First-principles data

Calculations on neutral Al_B (site 2 of 2) in AlB4N5 (Imm2) (50-atom supercell, referenced to the pure elements) with HSE06 yield a formation energy E_f of 1.28 eV.
Calculations on OsRuP4(110) (P2/m) (12.6 Å thick film) with vdW-DF-cx yield a work function Φ of 4.97 eV.
Calculations on a (10-10)-oriented film of CsVMo2O8 (thickness t ≈ 15 Å) with PBEsol yield a cell length a of 5.668 Å, a cell length b of 7.965 Å, an average nearest-neighbor distance ⟨d_NN⟩ of 1.849 Å and a thickness d from the bottommost to the topmost atom of 12.76 Å.
Calculations on Mn substituting for Fe (8-fold site) in Fe6SnSi (P4/mmm) (1 in 24) with r2SCAN yield a mean density of states in a window of roughly ±0.4 eV centred on E_F of 0.735 states/eV per atom, a spin polarisation in the vicinity of the Fermi level of -40.88 %, a net spin magnetization integrated over the cell of 53.8 μB and a largest local spin magnetic moment μ_spin of 2.729 μB.
With PBEsol, we obtain for Ge_Rh in VRh (P4/mmm) (sublattice concentration 1/16) a substitution energy E_sub of -0.30 eV.
With r2SCAN, we obtain for Mg_Sc in Sc2Ni3Zn (P63/mmc) (sublattice concentration 1/12) a mean density of states in a window of roughly ±0.4 eV centred on E_F of 0.580 states/eV per atom.
With PET-OMat-S (machine-learned potential), we obtain for In3AsS3(010) (Cm) (6.1 Å thick film) a surface energy of 0.37 J m-2.
Calculations on Pb_As in SrRh2As2 (I4/mmm) (sublattice concentration 1/10) with HSE12s yield a mean density of states in a window of roughly ±0.4 eV centred on E_F of 0.400 states/eV per atom.
Calculations on the (100) surface of ScAsTe (P4/nmm) (3.9 Å film) with HSE06 (remark: doubtful: it includes the strain energy of another functional's geometry) yield a surface energy of 0.39 J m-2.
Calculations on Hf3Ge2 (P4/mbm) with BEEF-vdW yield a mean density of states in a window of roughly ±0.4 eV centred on E_F of 0.666 states/eV per atom.
With HSE06, we obtain for BaAsF(001) (Cmcm) (6.5 Å thick film) a calculated energy band gap of 0.44 eV.
Calculations on La2YNi2B2N3(100) (I4/mmm) (5.5 Å thick film) with r2SCAN yield a work function Φ of 2.69 eV.
With r2SCAN, we obtain for the (100) surface of KH2NiPO5 (Pmn21) (11.0 Å film) an EA of 3.27 eV.
With PBEsol, we obtain for V2Ru(10-10) (P-3m1) (10.7 Å thick film) a work function Φ of 3.97 eV.
Calculations on B substituting for C (site 2 of 5) in TiSi3TaC5 (P3m1) (1 in 20) with HSE06 (remark: doubtful: it includes the strain energy of another functional's geometry) yield a substitution energy E_sub of 1.49 eV.
With r2SCAN, we obtain for Ge_Sb in Al2PSb (I-42d) (sublattice concentration 1/10) a calculated widest gap in the density of states around E_F of 1.419 eV and a calculated HOMO-LUMO gap of 0.000 eV.
Calculations on P_Ge (site 2 of 2) in GeNO2 (Pm) (sublattice concentration 1/8) with HSE06+D3(BJ) yield a calculated widest gap in the density of states around E_F of 4.571 eV and a calculated HOMO-LUMO gap of 0.000 eV.
Calculations on P_S (2-fold site) in Au5BiS4 (P-1) (sublattice concentration 1/12) with r2SCAN yield a substitution energy E_sub of 0.70 eV.
With LDA, we obtain for Cu5In(10-10) (P-62m) (4.0 Å thick film) a mean density of states in a window of roughly ±0.2 eV centred on E_F of 0.355 states/eV per atom.
Calculations on the (100) surface of Ir2Rh (I4/mmm) (4.0 Å film) with PBEsol yield a surface energy of 3.15 J m-2.
Calculations on a neutral Pd-on-Sc antisite in Sc2PtPd (Fm-3m) (32-atom cell, from the pure elements) with TM yield a formation energy E_f of 0.63 eV.
With MACE-MPA-0 (machine-learned potential), we obtain for Ca6SeTe5 (C2/m) a bulk modulus B_0 of 37 GPa.
With PBEsol+D3(BJ), we obtain for neutral In_Ga (site 1 of 6) in InGa6Sb7 (P1) (28-atom supercell, referenced to the pure elements) (remark: doubtful: it includes the strain energy of another functional's geometry) a formation energy E_f of 0.14 eV.
Calculations on the (100) surface of Fe5Rh (C2/m) (17.2 Å film) with r2SCAN yield an average nearest-neighbor distance ⟨d_NN⟩ of 2.481 Å, a film thickness measured between the outermost atomic centers of 15.95 Å and a shortest interatomic distance of 2.419 Å.